{"formula": "Au12Pd3V", "sg": "P4/mmm, No. 123", "case": "Pd_Au[0] center (site 2 of 5), 32-atom cell", "xc": "DFT-r2SCAN", "remark": "doubtful: the average over energy may be far from the value at the Fermi level itself, and can even change the other way", "DOS within ~0.4 eV of E_F [states/eV per atom]": 0.455}
{"formula": "B2 AlPd", "case": "Hg_Al center, 1 in 16", "xc": "DFT-PBEsol", "DOS within ~0.4 eV of E_F [states/eV per atom]": 0.327}
{"formula": "TaSn3S8", "sg": "P-3m1", "case": "As substituting for S (site 4 of 4), 1 in 24", "xc": "rVV10", "DOS within ~0.4 eV of E_F [states/eV per atom]": 0.308}
{"formula": "Ir4LaB4", "sg": "P42/n, No. 86", "xc": "HISS", "DOS within ~0.4 eV of E_F [states/eV per atom]": 0.209}
{"formula": "Y4Ir3Au", "sg": "P4/mmm", "case": "Ta substituting for Y (13-fold site), 6.25% Ta", "xc": "DFT-PBEsol", "DOS within ~0.4 eV of E_F [states/eV per atom]": 0.558}
{"formula": "Mn3SnC", "sg": "Pm-3m", "case": "Cl substituting for C, 1 in 7", "xc": "DFT-r2SCAN", "DOS within ~0.4 eV of E_F [states/eV per atom]": 0.633, "degree of spin polarisation around E_F [%]": -45.24, "total magnetization of the cell [Bohr magnetons]": 76.67, "largest local spin magnetic moment μ_spin [Bohr magnetons]": 3.522}
{"formula": "Hf8C2N3", "sg": "C2/m, No. 12", "case": "V_C[0] center, 26-atom cell", "xc": "optPBE-vdW", "DOS within ~0.4 eV of E_F [states/eV per atom]": 0.490}
{"formula": "PdPt3Ca2Si4", "sg": "C222, No. 21", "case": "V_Pt[0] center (5-fold site), 30-atom cell", "xc": "DFT-r2SCAN", "DOS within ~0.4 eV of E_F [states/eV per atom]": 0.410}
{"formula": "1T-PtSe2", "sg": "P-3m1", "case": "Au substituting for Pt, 1 in 9", "xc": "rev-vdW-DF2", "DOS within ~0.4 eV of E_F [states/eV per atom]": 0.339}
{"formula": "MoSi2-type AlCr2", "case": "Ti_Cr center, 1 in 18", "xc": "DFT-HSE06", "DOS within ~0.4 eV of E_F [states/eV per atom]": 0.451}
{"formula": "Ir7Nb5", "sg": "Pmm2, No. 25", "xc": "DFT-r2SCAN", "DOS within ~0.4 eV of E_F [states/eV per atom]": 0.762}
{"formula": "La2Ni4AuSb3", "sg": "P-4m2", "case": "neutral Sb interstitial, 30-atom cell", "xc": "vdW-DF-C09", "DOS within ~0.4 eV of E_F [states/eV per atom]": 0.546}
{"formula": "WNb4Ge3", "sg": "C2/c, No. 15", "case": "V_W[0] center, 32-atom cell", "xc": "DFT-PBEsol", "DOS within ~0.4 eV of E_F [states/eV per atom]": 0.598}
{"formula": "Cu3Pt4", "sg": "R3, No. 146", "case": "Pd_Pt center (site 1 of 2), 1 in 16", "xc": "vdW-DF2", "DOS within ~0.4 eV of E_F [states/eV per atom]": 0.779}
{"formula": "Ti5Ni3", "sg": "P4/mmm", "xc": "DFT-PBEsol", "DOS within ~0.4 eV of E_F [states/eV per atom]": 1.078}
{"formula": "InPd12Sb3", "sg": "P4/mmm, No. 123", "case": "Cd_Sb center (site 1 of 2), 1 in 6", "xc": "SOGGA", "DOS within ~0.4 eV of E_F [states/eV per atom]": 0.363}
{"formula": "Ba2Mg4In3Ga", "sg": "C222", "case": "Zn substituting for In (4-fold site), 1 in 9", "xc": "DFT-HSE06", "DOS within ~0.4 eV of E_F [states/eV per atom]": 0.484}
{"formula": "Au5Cu7", "sg": "C2/m", "case": "neutral Au vacancy (next to 5 Au and 7 Cu), 36-atom cell", "xc": "DFT-r2SCAN", "DOS within ~0.4 eV of E_F [states/eV per atom]": 0.291}
{"formula": "SnPt4Se10", "sg": "P-3m1", "case": "Ga substituting for Sn, 1 in 4", "xc": "r2SCAN+D3(BJ)", "DOS within ~0.4 eV of E_F [states/eV per atom]": 0.152}
{"formula": "Cu9Zr2Y", "sg": "R-3m, No. 166", "case": "Zr_Cu[0] center (site 1 of 3), 36-atom cell", "xc": "DFT-HSE06", "DOS within ~0.4 eV of E_F [states/eV per atom]": 0.644}
{"formula": "AlAg2Ba", "sg": "P63/mmc, No. 194", "case": "In_Ag center, 1 in 16", "xc": "DFT-r2SCAN", "DOS within ~0.4 eV of E_F [states/eV per atom]": 0.520}
{"formula": "GaPt3O8", "sg": "R-3m, No. 166", "case": "Si_Ga center, 1 in 4", "xc": "HSE03", "DOS within ~0.4 eV of E_F [states/eV per atom]": 0.446}
{"formula": "Sc5Te2", "sg": "Cmcm, No. 63", "case": "V_Sc[0] center (site 2 of 5), 28-atom cell", "xc": "DFT-HSE06", "DOS within ~0.4 eV of E_F [states/eV per atom]": 0.698}
{"formula": "ZrSiP2", "sg": "Pm, No. 6", "case": "Sn_Si center, 25% Sn", "xc": "DFT-r2SCAN", "DOS within ~0.4 eV of E_F [states/eV per atom]": 0.071}